Calculated properties

At the r2SCAN with HSE06's opening level, an a-SiO$_{2}$/mostly crystalline HfO$_{2}$ interface with a 75/25 Sr/Nd mixed-oxide layer (remark: a learned potential made the glass; 4f levels left out) shows a calculated slab band-gap energy of 4.764 eV. According to r2SCAN+rVV10 with HSE06 band edges, Si$_{2}$N$_{2}$O(010) covered by Pt(111) has an E$_{c}$ − E$_{F}$ at the interface of 4.72 eV.